With r2SCAN+D3(BJ), we obtain for TlCl₂Br (Cm, No. 8) (remark: doubtful) a direction-averaged hole mass mh (harmonic mean) of 2.995 m₀.
With LAK, we obtain for HfSi5C6 (R3) a direction-averaged hole mass mh (harmonic mean) of 1.068 m₀.
Calculations on Na3AgCl3Br (Pm-3m) with DFT (PBEsol) (remark: doubtful) yield a direction-averaged hole mass mh (harmonic mean) of 0.764 m₀.
Calculations on CsRbO₂ (Imm2, No. 44) with mBJ yield a direction-averaged hole mass mh (harmonic mean) of 2.646 m₀.
Calculations on Cs₂Na₃LiBiAs (Pm, No. 6) with PBEsol+D3 (remark: doubtful: the gap is so narrow that the bands may be inverted) yield a direction-averaged hole mass mh (harmonic mean) of 0.143 m₀.
With HSE06 hybrid DFT, we obtain for In₃GaSb₄ (P-43m, No. 215) (remark: doubtful: the gap is so narrow that the bands may be inverted) a direction-averaged hole mass mh (harmonic mean) of 0.044 m₀.
With LMBJ, we obtain for BaSrAlTaO6 (F-43m) (remark: doubtful) a direction-averaged hole mass mh (harmonic mean) of 1.348 m₀.
Calculations on SiGeS₄ (P2₁, No. 4) with DFT-LDA yield a direction-averaged hole mass mh (harmonic mean) of 1.271 m₀, a G_VRH of 10.50 GPa, a Hill-averaged Young's modulus of 27.05 GPa, a maximum phonon frequency at Γ (simulation cell) of 571.5 cm^-1 and a Poisson's ratio (Voigt–Reuss–Hill average) of 0.288.
Calculations on BaPb₃SbSe₂Br (Immm, No. 71) with HSE06 hybrid DFT yield a direction-averaged hole mass mh (harmonic mean) of 0.162 m₀ and a maximum phonon frequency at Γ (simulation cell) of 156.2 cm^-1.
With r2SCAN+D4, we obtain for In₂Ga₂SSe₃ (Pm, No. 6) a direction-averaged hole mass mh (harmonic mean) of 0.325 m₀.
Calculations on Mg₂BeBN₃ (P6₃/mmc, No. 194) with mTASK yield a direction-averaged hole mass mh (harmonic mean) of 0.927 m₀.
With rVV10, we obtain for Bi₃AsO₄F₄ (P1, No. 1) a direction-averaged hole mass mh (harmonic mean) of 0.882 m₀, a G_VRH of 13.63 GPa, a Hill-averaged Young's modulus of 35.65 GPa and a Poisson's ratio (Voigt–Reuss–Hill average) of 0.308.
Calculations on Cs₂K₂CdP₂ (R-3m, No. 166) with DFT (PBEsol) yield a direction-averaged hole mass mh (harmonic mean) of 1.289 m₀, a G_VRH of 6.81 GPa, a Hill-averaged Young's modulus of 17.88 GPa, an elastic stiffness coefficient c11 of 25.88 GPa and an elastic stiffness coefficient c12 of 9.29 GPa.
Calculations on Al₂BPAs₂ (P3m1, No. 156) with r2SCAN meta-GGA yield a direction-averaged hole mass mh (harmonic mean) of 0.266 m₀.
Calculations on Sr₂SnO₃F₂ (P4/nmm, No. 129) with r2SCAN meta-GGA yield a direction-averaged hole mass mh (harmonic mean) of 1.424 m₀.
Calculations on InGa₃Te₂S₂ (P3m1, No. 156) with r2SCAN meta-GGA yield a direction-averaged hole mass mh (harmonic mean) of 0.288 m₀.
Calculations on Mg4Se3Te (Cm) with TASK (remark: doubtful) yield a direction-averaged hole mass mh (harmonic mean) of 0.764 m₀.
Calculations on Rb2V2Br5Cl (Amm2) with r2SCAN meta-GGA (remark: not the ground state; doubtful) yield a direction-averaged hole mass mh (harmonic mean) of 2.854 m₀.
Calculations on Pb₃HgTe₄ (Pm, No. 6) with r2SCAN meta-GGA yield a direction-averaged hole mass mh (harmonic mean) of 0.336 m₀.
Calculations on RbKNaTaSe₄ (I-4, No. 82) with AM05 yield a direction-averaged hole mass mh (harmonic mean) of 1.432 m₀ and a maximum phonon frequency at Γ (simulation cell) of 273.5 cm^-1.
Calculations on YAlO₂S (P4mm, No. 99) with DFT (PBEsol) (remark: doubtful) yield a direction-averaged hole mass mh (harmonic mean) of 0.765 m₀.
With DFT-LDA, we obtain for SrCa₂SSe₂ (Immm, No. 71) a direction-averaged hole mass mh (harmonic mean) of 0.420 m₀.
Calculations on Mg2CdZn3S6 (P3m1) with DFT-LDA (remark: doubtful) yield a direction-averaged hole mass mh (harmonic mean) of 0.619 m₀.
Calculations on InGa3Al2P6 (P3m1) with DFT (PBEsol) yield a direction-averaged hole mass mh (harmonic mean) of 0.343 m₀, a G_VRH of 44.53 GPa, a Hill-averaged Young's modulus of 113.0 GPa, an elastic stiffness coefficient c11 of 145.7 GPa and an elastic stiffness coefficient c12 of 54.18 GPa.